In2O3 in the amorphous state, O atom (bonded to 4 In; 3.39 Å from the defect) at interstitial H (charge +1; as a hydroxyl; nearest metals In at 2.5 Å, In at 2.5 Å, In at 2.6 Å, In at 2.7 Å and In at 2.8 Å) by r2SCAN meta-GGA (remark: not checked against measurements; a learned potential made the glass; without the cell's charged background, about 0.2 eV higher per unit of positive charge; with the core hole its sign may differ) → O 1s BE shift (initial state only) vs. mean O BE of the defect-free film 0.12 eV, initial-state contribution to the O 1s binding energy shift, referenced to the same atom with no defect present 0.11 eV
clean Si(001)-2x1 surface whose first and second atomic layers are Ge, neutral Sb atom on Si's site, surface supercell of 2.36 nm² by r2SCAN+rVV10 (remark: this method missed its lab check; includes a rearrangement of the surface; may include the trapping of the dopant's carrier) → third-layer segregation energy under a dimer row, referenced to the ninth layer, negative if favourable -0.46 eV
Mo substituting for Cu at the (101)[010] symmetric tilt grain boundary in θ-CuAl2, 1.08 solute atoms per nm² by DFT (PBEsol) (remark: not checked against measurements; a lower structure of the clean boundary exists; the functionals disagree on the sign) → E_seg at the most stable site vs. the same site type in bulk CuAl2 (negative if bound) 0.15 eV
hydroxylated m-ZrO2(-111) with 4.5 bridging OH/nm², reaction [C4H10O3P]H* + MoCl5 → [C4H10O3P]MoCl4* + HCl at a full inhibitor layer of butylphosphonic acid (bound by BuPO3H2 + OH* → PC4H10O3* + H2O; 4.5 per nm²), less one molecule per cell,, 10 Pa gas pressure, 1.33 nm² cell by transition-state theory on optB88-vdW//r2SCAN+rVV10 (remark: not checked against measurements; an unconfirmed saddle; the reference layer relaxed to a lower form; with estimated vibrations) → Arrhenius activation energy Ea with the adsorbed state as initial state, T = 400 °C 0.78 eV, log10[k(400 °C)/s⁻¹] for the adsorbed precursor state reacting 6.2, log10 of the reaction probability at 400 °C -4.6
aluminum nitride, Ca_Al, -1 charge state, 1 × 10²⁰ defects per cm³, excluding scattering by free carriers, isotropic average by r2SCAN + T-matrix and Boltzmann transport (remark: this method missed its lab check on dopants that give free carriers; the defect's scattering is probably a little low) → LTC at 300 K with the defect modelled solely by changes in interatomic force constants 177 W m⁻¹ K⁻¹
the gas-phase dissociative electron attachment e⁻ + Si(O)H2 → Si(O)H + H⁻ by ωB97M-V//ωB97X-D3(BJ) (remark: not checked against measurements) → minimum energy thermochemically required for the reaction at 0 K 2.74 eV
a-In–Ga–Zn–O with cation ratio In:Ga:Zn = 2:1:3, In atom (neighbours O at 2.08, 2.13, 2.13, 2.15 and 2.33 Å; nearest metal Zn at 2.99 Å; 5.32 Å from the defect) at an O vacancy (charge +1; the missing O was bonded to 2 In, 1 Ga and 1 Zn; nearest metals In at 1.9 Å, Zn at 2.2 Å, Ga at 2.3 Å, In at 2.8 Å and Zn at 3.7 Å) by HSE06 on r2SCAN geometries (remark: a learned potential made the glass; this form is never the stable one in HSE06) → l = 0 component of the spin population in the atom's PAW augmentation sphere 0.002 electrons, p contribution to the atom's net spin in its projector augmented-wave (PAW) sphere 0.001 electrons, d-projected spin population within the atomic PAW sphere 0.000 electrons
clean amorphous InGaZnO4, C atom (bonded to H, 2 C and Mg; one of 2 alike) of intact adsorbed MgCp2, 0.86 nm⁻² coverage by PBEsol ΔSCF on r2SCAN+rVV10 geometries (remark: its lab check passed, but had no case like this; one small patch, and a learned potential made the glass; partly dissociated, with a bond stretched by over 18%; at best metastable, as a reacted form is lower) → carbon 1s ionisation energy referred to the adsorbate-free surface's vacuum level after calibration against a single measured line 289.61 eV
bare cubic TaN(100), distorted, Cl atom (in Cl2HSi; bonded to Si, and to Ta of the surface; one of 2 alike) of reacted SiHCl3 (split into Cl2HSi (on Ta) and Cl (on Ta)), coverage 0.65 per nm² by r2SCAN on r2SCAN+rVV10 geometries (remark: the thin slab distorts; the surface is metastable, as it has a lower form; other products may be lower) → ground-state Bader charge of Cl -0.74 e, final-state Bader charge of Cl, including the core-hole charge -0.09 e, number of electrons gained by the adsorbate on core-hole formation from Bader analysis, which overestimates the charge transfer 0.54
gaseous GaMe(OEt), name: ethoxo(methyl)gallium by ωB97M-V//ωB97X-D3(BJ) → Ga 4s weight in the excess-electron MO of the relaxed anion 32 %, Ga 4p weight in the excess-electron MO of the relaxed anion 29 %, C 2p weight in the excess-electron MO of the relaxed anion 18 %, O 2p weight in the excess-electron MO of the relaxed anion 7 %, weight of the relaxed anion's excess-electron orbital outside the span of the occupied free-atom shells 7 %, root-mean-square radius of the excess electron's orbital at the optimized anion geometry 2.1 Å
silanol-terminated α-quartz SiO2(0001) slab (geminal SiOH: 9.7 nm⁻²), N atom (in C12H33N4Zr; bonded to H, 2 C and Zr; donating an H bond to O) of reacted Zr(NEtMe)4 (turned into C12H33N4Zr (with H from the slab, on O)), 0.70 nm⁻² coverage by HSE06 ΔSCF on r2SCAN+rVV10 geometries (remark: not checked against measurements; other products may be lower) → N 1s core-level shift with respect to N bound to 2 C and Zr in gaseous Zr(NEtMe)4 2.71 eV
gaseous SnH2F⁺, singlet, cation of: fluorodihydridotin by ωB97X-D3(BJ) → ω_1 (harmonic, 6 modes in ascending order) 471 1/cm, ω_2 (harmonic, 6 modes in ascending order) 603 1/cm, ω_3 (harmonic, 6 modes in ascending order) 632 1/cm, ω_4 (harmonic, 6 modes in ascending order) 723 1/cm, ω_5 (harmonic, 6 modes in ascending order) 2069 1/cm, ω_6 (harmonic, 6 modes in ascending order) 2123 1/cm
(OH + H)/Ge(100)-(2×1) with one pair on every dimer and all pairs oriented alike along the row, gain peak (mostly the O-H stretch of hydrogen-bonded OH bonded to Ge) in the infrared difference spectrum (after less before, reacting groups only, field normal to the surface, 20 cm-1 line width) of the step O-H* + Hf(NEtMe)4 → O-Hf(NEtMe)3* + HNEtMe, simulation cell of 1.3 nm² by r2SCAN+rVV10 (remark: not checked against measurements; this method's intensities are noisy on Si and Ge, and weak ones by twofold or more; the product may have lower forms) → IR intensity increase ΔI per cell, as one line of the same peak height 320 km/mol
CaNiIn4 (Cmcm), r2SCAN structure, axes a < c < b by r2SCAN meta-GGA → ρ₀λ product along a (constant mean free path approximation) 12.3 ×10⁻¹⁶ Ω m², ρλ along the b axis at constant λ 21.8 ×10⁻¹⁶ Ω m², resistivity–mean free path product for transport along c, constant-λ approximation 16.9 ×10⁻¹⁶ Ω m², resistivity × mean free path (constant MFP, based on direction-averaged conductivity) 16.1 ×10⁻¹⁶ Ω m²
amorphous In-Ga-Zn oxide (In:Ga:Zn = 10:1:1), O atom (bonded to 4 In at 2.11 to 2.21 Å), defect-free, quenched sample 4 by r2SCAN with semicore states (remark: such values missed their lab check; a learned potential made the glass) → ¹⁷O quadrupole coupling constant (C_Q) 1.80 MHz
a-In–Ga–Zn–O with cation ratio In:Ga:Zn = 1:3:2, O atom (bonded to 2 In and 1 Zn at 1.99 to 2.09 Å), non-defective cell, melt-quench realization 2 by HSE06 on r2SCAN geometries (remark: such values missed their lab check; a learned potential made the glass) → ¹⁷O quadrupole coupling constant (C_Q) 6.27 MHz
SrNiIn4 (#63), DFT-r2SCAN optimised structure, a0 < c0 < b0 by HSE06 + Boltzmann transport with a constant mean free path (remark: the same calculation in r2SCAN missed its lab check) → ordinary low-field Hall coefficient RH for B ∥ a at 295 K (negative for electrons) -1.29 ×10⁻¹⁰ m³/C, initial slope dρ_H/dB of the ordinary Hall resistivity for B ∥ b at 295 K (negative if electron-like) 0.840 ×10⁻¹⁰ m³/C, low-field ordinary RH (295 K, H ∥ c) 2.21 ×10⁻¹⁰ m³/C, ordinary RH at 295 K (low-field limit, directional average, negative if electron-like) 0.586 ×10⁻¹⁰ m³/C
decomposition of surface-bound CH2C(O)O to surface-bound CHC(O)O and hydrogen adatom on Ru(10-15) by optB88-vdW//rev-vdW-DF2 (remark: not checked against measurements) → reaction energy relative to isolated adsorbed species, without coadsorbate interactions 0.07 eV
Se vacancy filled by OH in a freestanding 2H-MoSe2 monolayer by HSE06 hybrid DFT (remark: the spin is unsure; such sites, shapes and spins missed their lab check) → total spin moment, charge state -1 2 Bohr magnetons
freestanding Hf0.5Zr0.5O2 membrane with (100) faces and 3 cation layers, derived from the antipolar orthorhombic Pbca polymorph, indices based on a 10.0 × 5.2 × 5.1 Å unit cell, layered Hf/Zr ordering, bare surfaces by one-shot HSE06 on r2SCAN+rVV10 orbitals and geometries (remark: this method missed its lab check; it may have no barrier to the lower form; only metastable; the k-mesh can miss a band edge) → ionisation potential from the bulk valence band maximum at the higher-vacuum-level face 8.70 eV, ionization energy from the bulk VBM at the surface with the lower vacuum level 8.49 eV
Br-covered NiAl(110) at a coverage of 13.0 Br atoms/nm², starting from the clean surface, cell area 0.92 nm² by r2SCAN+rVV10 (remark: a rebuilt layer, which a real surface needn't reach) → q_Br from Bader charge analysis, averaged over added Br with 1 Al in the first coordination shell -0.76 e, mean Br-Al bond length for added Br bonded to 1 Al 2.256 Å
polar Pca2_1 Hf0.5Zr0.5O2(001) slab between the Ti faces of two TiC(111) electrodes shorted together, 8 cation planes thick, ordered alloy, rock-salt TiC strained to fit the film, abrupt single-domain model, polarization counted from cubic fluorite, planes counted from the interface that the polarization points away from by r2SCAN+rVV10 (remark: not checked against measurements; the film became distorted at an interface) → out-of-plane polar cation–anion displacement in cation layer 2 0.26 Å, out-of-plane polar cation–anion displacement in cation layer 3 0.26 Å, out-of-plane polar cation–anion displacement in cation layer 4 0.27 Å, out-of-plane polar cation–anion displacement in cation layer 5 0.27 Å, out-of-plane polar cation–anion displacement in cation layer 6 0.26 Å, out-of-plane polar cation–anion displacement in cation layer 7 0.18 Å
amorphous In-Ga-Zn oxide (In:Ga:Zn = 2:1:1), In atom (bonded to 5 O; 3.59 Å from the defect) at an O vacancy holding one H (charge +1; as H on metal; the missing O was bonded to 4 In; nearest metals In at 2.0 Å, In at 2.3 Å, In at 2.5 Å, In at 2.7 Å and In at 3.6 Å) by r2SCAN meta-GGA (remark: not checked against measurements; a learned potential made the glass; without the cell's charged background, about 0.2 eV higher per unit of positive charge; with the core hole its sign may differ) → In 1s BE shift (initial state only) vs. mean In BE of the defect-free film 0.01 eV, initial-state contribution to the In 1s binding energy shift, referenced to the same atom with no defect present 0.00 eV
P42/nmc tetragonal HfO2 containing 6.25% silicon on the metal sites, lattice-matched to the polar phase's (111) plane under -1% biaxial strain, own minimum-energy orientation, cation disorder from a single Hf30Si2O64 SQS by r2SCAN+rVV10 (remark: the tetragonal cell is distorted, and is tetragonal only on average) → average Bader charge per Si atom 3.31 e, average Bader charge per Hf atom 2.74 e, average Bader charge per O atom -1.39 e
[Mg(C2H4O7P2)(H2O)4]²⁻ anion in water, octahedral, singlet, ligand bound by 2 phosphoryl O, protonated at alcohol O; ligand, in any protonation state: 1-hydroxyethane-1,1-diphosphonate by ωB97M-V/SMD//B3LYP-D4 with no outer waters → HOMO level -9.028 eV, ε_LUMO (orbital may be diffuse) 0.613 eV, gas-to-solution transfer energy (continuum solvent model) -1091.2 kJ mol⁻¹, electric dipole moment μ (centre-of-mass origin) 27.52 D
*Al(CH3CH(CH2)CH3)3Cl + *Ta(CH3)3Cl → *Al(CH3CH(CH2)CH3)2Cl + *Ta(CH3CH(CH2)CH3)(CH3)3Cl over Al3Ta(110) (Al-terminated) by harmonic transition-state theory on optB88-vdW//rev-vdW-DF2 (remark: the same calculation in rev-vdW-DF2 missed its lab check on barriers) → log10 k_fwd (s⁻¹ per site, unit coverages) at 200 °C -15.0, log10 k_fwd (s⁻¹ per site, unit coverages) at 300 °C -10.4, log10 k_fwd (s⁻¹ per site, unit coverages) at 400 °C -7.1
perovskite modification of SrHfO3, epitaxial (001) film, in-plane biaxial strain of +1%, orthorhombic Pnma, pseudocubic a ≤ b, monodomain, 0 K, strain held fixed by r2SCAN+rVV10 with PBEsol's Born charges and ε∞ (remark: not checked against measurements) → static relative permittivity εr (lowest principal value) 26.7, principal static dielectric constant ε2 (ε1 ≤ ε2 ≤ ε3) 27.4, static dielectric constant εs (largest principal component) 34.6
4H-SiC(0001) surface with one OH bonded to each topmost Si atom, C atom (in C8H26N4Zr; bonded to 3 H and N; one of 8 alike) of reacted Zr(NMe2)4 (turned into C8H26N4Zr (with H2 from the slab, on O)), 1.02 nm⁻² coverage by PBEsol ΔSCF on r2SCAN+rVV10 geometries (remark: not checked against measurements; an idealized termination; other products may be lower) → C 1s BE shift vs. C bonded to 3 H and N in TDMAZ vapor -0.66 eV
t-ZrO2:Sm (P42/nmc) with 12.5% Sm on the cation sublattice and 3.12% charge-compensating V_O on the O sublattice, stress-free, Zr28Sm4O62 SQS supercell, one configuration by r2SCAN+rVV10 (remark: the cell is held, and may deform if free) → effective frequency of the polar lattice vibrations 205 1/cm
the aqueous oxidation of the Si-H bond of Si(SiH3)(CH3)(OH)-H (a cluster model of silicon with carbon) by peracetic acid, 3 further explicit waters, etchant at 1 mol/L, multistep oxidation by ωB97M-V/C-PCM//B3LYP-D4 (remark: this method missed its lab check; the change with temperature is unreliable; a lower path may exist) → decadic logarithm of the Eyring–Polanyi rate per bond in s⁻¹ at 80 °C with etchant at 1 mol dm⁻³ -7.4
the reaction SiF2N(CH3)2* → SiFN(CH3)2* + F* on Si-terminated tetragonal MoSi2(112) by rev-vdW-DF2 (remark: this method missed its lab check) → intrinsic activation energy of the surface step, from the adsorbed reactant 0.71 eV
Si0.5Ge0.5(100)-2×1 with one H saturating the dangling bond of each dimer atom, etch step (*Si)Si(OH)3 + H2O(g) → *SiH + Si(OH)4(g) (H2O breaking the last Si-Si back bond; once the site has reacted with 2 H2O), before its 2.36 Å bond breaks, the reacting Si has bonded neighbors O at 1.63, 1.64, 1.65 Å and Si at 2.36 Å, simulation cell area 1.22 nm² by r2SCAN+rVV10 (remark: this method missed its lab check on barriers; may include the relief of strain in an etched pit; one random arrangement of the alloy) → energy barrier for the back reaction from the adsorbed product complex 2.58 eV